Computed values

We ran harmonic transition-state theory on RPBE//rev-vdW-DF2 on *CH3CH2OH → *CH3CHOH + *H on Mo(110) predosed with oxygen to 10.7 atoms nm⁻² (A = 1.12 nm²) (remark: the layer rearranges into a lower form than its reference; the layer has a lower arrangement that the search missed) and found that its log10(k_rev/s⁻¹) at 300 °C, per site at unit coverages is 2.8.

When RuH2(PF3)(ads) → RuH2(ads) + PF3(ads) on mixed-terminated (Al/Ru) RuAl(110) is calculated with harmonic transition-state theory on r²SCAN+rVV10//rev-vdW-DF2 (remark: the same calculation in rev-vdW-DF2 missed its lab check on barriers; the energy of spin polarization is rev-vdW-DF2's; the saddle has no imaginary mode on a rigid slab; the slab's lower magnetic state isn't used), the log10(k_rev/s⁻¹) at 300 °C, per site at unit coverages is 11.4.

We ran harmonic transition-state theory on optB88-vdW//rev-vdW-DF2 on SiH2I2* → SiHI2* + H* on the Ni-terminated δ-Ni2Si(100) surface (b < a < c setting) with 5.7 Cl/nm² preadsorbed (A = 1.05 nm²) (remark: the same calculation in rev-vdW-DF2 missed its lab check on clean surfaces' barriers) and found that its log10(k_rev/s⁻¹) at 300 °C, per site at unit coverages is 6.2 and its base-10 logarithm of the reaction probability per incident gas molecule at 300 °C, if not blocked by the layer is 0.0.

We ran harmonic transition-state theory on optB88-vdW//rev-vdW-DF2 on *Si3H8 + *F → *SiH3SiH2SiH2 + *HF on tetragonal MoSi2(112), Si-terminated, with 14.5 F/nm² preadsorbed (A = 1.24 nm²) (remark: the same calculation in rev-vdW-DF2 missed its lab check on clean surfaces' barriers; the surface itself rearranges; an adsorbed state may be short-lived; the layer rearranges into a higher form than its reference, and a lower one may exist; the layer has a lower arrangement that the search missed; the barrier may be far too high, as the path may not begin at the reactant's lowest pose; may include a further rebuilding of the surface) and found that its log10(k_rev/s⁻¹) at 300 °C, per site at unit coverages is -5.3.

When the reaction SiI3OC(CH3)(CHC(CH3)(O))* → SiI2OC(CH3)(CHC(CH3)(O))* + I* on Ni/Si-terminated NiSi(010) (axes b < a < c) is calculated with harmonic transition-state theory on optB88-vdW//rev-vdW-DF2 (remark: the same calculation in rev-vdW-DF2 missed its lab check on barriers; the barrier may be too low, as DFT didn't follow the whole path; it probably has a faster way to split), the log10(k_rev/s⁻¹) at 300 °C, per site at unit coverages is -3.1 and the base-10 logarithm of the reactive sticking coefficient at 300 °C is 0.0.

When the reaction Al(C2H5)2(EtCp)* → Al(C2H5)2* + (EtCp)* on Al-terminated NiAl(100) is calculated with harmonic transition-state theory on optB88-vdW//rev-vdW-DF2 (remark: the same calculation in rev-vdW-DF2 missed its lab check on barriers), the log10(k_rev/s⁻¹) at 300 °C, per site at unit coverages is 0.6 and the base-10 logarithm of the reactive sticking coefficient at 300 °C is 0.0.

When Ti(CH3)Cl3* + SiI3* → Ti(CH3)Cl2* + SiClI3* over Si-terminated C49 TiSi2(021), with the axes ordered a < c < b is calculated with harmonic transition-state theory on rev-vdW-DF2 (remark: this method missed its lab check on barriers; the surface itself rearranges; DFT didn't follow the whole path), the log10(k_rev/s⁻¹) at 300 °C, per site at unit coverages is 11.0.

When Ru(acac)3(ads) → Ru(CH3C(O)CHC(CH2)O)(acac)2(ads) + H(ads) on Si-precovered Ru(0001) (15.7 Si/nm²) (1.59 nm² cell, acac: acetylacetonate) is calculated with harmonic transition-state theory on RPBE//rev-vdW-DF2 (remark: the search may have missed a lower arrangement of the layer), the log10(k_rev/s⁻¹) at 300 °C, per site at unit coverages is 5.0 and the base-10 logarithm of the reactive sticking coefficient at 300 °C is -20.9.